Simulation summary

Calculations on GaIn4As4N in Imm2 with hybrid DFT (HSE06) (remark: doubtful: the cell and its end members may not have kept one structure) yield an enthalpy of mixing ΔH_mix from the Imm2 end members GaIn4N5 and GaIn4As5 of 153.3 meV/atom.